Crystal & Space group & Case & Functional & Remark & Result \\
\hline
reaction Ru(MeCp)2* → Ru(cyclo[C(CH2)CHCHCHCH])(MeCp)* + H* on Ru(0001) precovered with 1.3 (MeCp) per nm² & - & 1.59 nm² cell & RPBE//rev-vdW-DF2 & the reactant is unbound in this method, so this means little & forward activation barrier from the adsorbed reactant 0.77 eV \\
protolytic elimination of HF from Ru(OH)F₄ + H₂O to form Ru(OH)₂F₃ in the gas phase & - & - & ωB97X-D3(BJ) & spin-contaminated & doublet TS entropy relative to isolated reactants (T = 298 K, p = 1 bar) -171.3 J/(mol K); change in zero-point energy on going from the free reactants to the doublet transition state 4.0 kJ/mol \\
sinoite (disilicon dinitride oxide) & - & N_O-B_Si pair, charge 0, spin 1, about C1 symmetry, nucleus: Si with 4 N at 1.70 to 1.80 Å, 1.8 Å from the atom with the most spin & HSE06 & the isotropic part lacks core polarization & ²⁹Si principal hyperfine coupling constant (smallest in magnitude) 20.7 MHz; ²⁹Si hyperfine parameter A_2 (principal values ordered by magnitude) 21.9 MHz; largest-magnitude principal component of A(²⁹Si) 22.3 MHz \\
GaAs(110) (initially clean) + 6.7 HBr(ads) per nm² & - & removal of one surface atom as AsBr3(g), 1.35 nm² cell & r²SCAN+rVV10 & not checked against measurements; a rebuilt layer, which a real surface needn't reach; an upper bound & ΔE_rem (minimum over sites found, any ligands supplied by the surface) 4.40 eV \\
GaAl3P4 & P-43m & Sb on Ga's site, an ordered alloy & r²SCAN with HSE06 band edges & such peaks were too low in GaN & luminescence peak if a centre of charge +2 captures an electron radiatively 0.97 eV \\
amorphous HfO2 with 6.7 F per nm² & - & Si atom (bonded to 3 H and N; one of 3 alike) of intact adsorbed trisilylamine, coverage 0.84 per nm² & PBEsol ΔSCF on r²SCAN+rVV10 geometries & not checked against measurements; one small patch, and a learned potential made the glass; the surface is metastable, as it has a lower form & Si 2p3/2 CLS (reference: Si bonded to 3 H and N in SiH₃(NSi₂H₆) gas) 0.18 eV \\
Nb_6 cluster on the clean TaC(100) surface & - & unreacted with the surface & r²SCAN+rVV10 & this method missed its lab check; the program warned about an electronic state & E_upright/heaped − E_flat 1.13 eV \\
single adatom of Cu on Al(111) with one quarter of its top-layer sites taken by Zn & - & - & r²SCAN+rVV10 & the added element's arrangement is assumed & distance to the closest Al atom at the transition state for the easiest surface hop 2.32 Å; Δz from the clean surface's topmost atom, at the saddle point of the hop with the lowest activation energy 1.56 Å; abs(μ_spin) on the adatom (Hirshfeld, easiest-hop saddle) 0.00 Bohr magnetons \\
β-Si₃N₄(0001) slab whose surface carries 6.0 F atoms and 6.0 NH species per nm² & - & ligand transfer F* + SOCl2 → Cl* + SOFCl, which hands Cl to a top Si atom (originally bonded to 3 N and 1 F), 1.50 nm² cell & HSE06-D3(BJ)//r²SCAN+rVV10 & not checked against measurements & ΔE_ads before reaction (negative if bound) -0.51 eV; energy change of reaction, separated reactants to products after desorption 0.46 eV; energy change from the separated reactants to the products as adsorbed, desorption not included 0.17 eV; product desorption energy 0.29 eV \\
slab model of the orthorhombic Pca21 Hf₀.₅Zr₀.₅O₂ (010) surface (free-standing, 2 cation layers) & - & polar axis c, Hf and Zr in alternate planes, with 2 × (O replaced by 2 F) on each face per 27 Å² cell & one-shot HSE06 on r²SCAN+rVV10 orbitals and geometries & not checked against measurements; the bare film is only metastable; it may have no barrier to the lower form; only metastable & ionization energy shift with respect to the bare film (referenced to the bulk band edge, average of both faces) 2.68 eV \\
a-In–Ga–Zn–O with cation ratio In:Ga:Zn = 2:1:3 & - & In atom (bonded to 6 O; 2.63 Å from the defect) at interstitial H (charge -1; as a hydroxyl; nearest metals Zn at 2.6 Å, Zn at 2.6 Å, In at 2.6 Å, In at 2.8 Å and In at 2.8 Å) & LAK on r²SCAN geometries & such values missed their lab check, which had only other elements; a learned potential made the glass; it may ionize in a larger cell; metals trap two of the electrons, and in HSE06 such forms are almost never as stable as charge +1; includes a lasting rearrangement of the glass & ¹¹⁵In NMR quadrupolar coupling parameter C_Q 146 MHz \\
short-circuited Mo(110)/wurtzite Al₀.₆₇Sc₀.₃₃N(0001)/Mo(110) capacitor & - & 8 cation planes thick, ordered alloy with zigzag chains of the rarer cation, bcc Mo strained to fit the film, abrupt single-domain model, with Ta in place of the metal of the electrode's first plane at its top interface, polarized away from the top interface & TASK on r²SCAN+rVV10 geometries & the same calculation in HSE06 missed its lab check & electron Schottky barrier height with polarization pointing away from the interface 1.03 eV; electron SBH at the interface on the head side of the polarization vector 1.83 eV; hole SBH at the interface on the tail side of the polarization vector 2.98 eV; Schottky barrier for holes Φ_Bp (P toward the contact) 2.18 eV \\
first intermediate in the aqueous cleavage of the Si-N bond of Si(NH2)(OH)2-N(SiH3)2 (a cluster model of silicon nitride) by two HF & - & 3 further explicit waters, etchant at 1 mol/L, its parts already together, associative path; at this point: adduct & B3LYP-D4/C-PCM & - & r(Si–N_leaving) 1.747 Å; Si–F distance to the incoming group 1.708 Å; angle θ between the newly formed bond and the bond to the leaving group (LG) 93 degrees \\
SiH₃CH₃* → CH₃* + SiH₃* on F-precovered, Si-terminated NbSi₂(10-12) (16.3 F/nm²) & - & 1.53 nm² cell & optB88-vdW//rev-vdW-DF2 & the same calculation in rev-vdW-DF2 missed its lab check on clean surfaces' barriers; the surface itself rearranges; it may split as it lands; the layer has a lower arrangement that the search missed; the layer rearranges into a higher form than its reference, and a lower one may exist; may include a further rebuilding of the surface; a lower path, on which other bonds change too, may exist & forward activation barrier from the adsorbed reactant 4.78 eV \\
Ni₂Al₃ & P-3m1 & tantalum diffusing by the vacancy mechanism, on Al's site, paired with a vacancy of Al & RPBE on r²SCAN geometries & not checked against measurements & binding energy of the solute–vacancy pair (positive values mean binding) 0.18 eV \\
Hf & P63/mmc & cleavage on the (0001) plane, cut between atomic planes 2.52 Å apart & r²SCAN & r2SCAN probably overstates the clean faces' magnetism & traction at a rigid opening displacement of 0.15 Å 8.10 GPa; traction at a rigid opening displacement of 0.3 Å 14.0 GPa; traction at a rigid opening displacement of 0.45 Å 17.9 GPa; traction at a rigid opening displacement of 0.6 Å 20.3 GPa; traction at a rigid opening displacement of 0.8 Å 21.5 GPa; traction at a rigid opening displacement of 1.05 Å 20.6 GPa \\